{"formula": "N_O in a-InGaZnO4 (cooling rate 270 K/ps)", "case": "first coordination shell of the O site before defect formation: Ga 1.84 Å, Zn 1.98 Å, Zn 2.15 Å, In 2.20 Å", "xc": "hybrid DFT (HSE06)", "remark": "a learned potential made the glass; not checked against measurements, and a related check on crystals missed; the RPA puts such levels lower in energy; one site in one model", "trap depth E_c − E_t (+/-) [eV]": 1.16}